Computed values

formula	symmetry	system	theory	result
monoclinic AsSe2	C2/m	-	optB88-vdW	computed E_g (direct) 0.723 eV
L10 AuCu(101) surface	-	11.1 Å thick film	r²SCAN	surface energy σ 1.13 J/m^2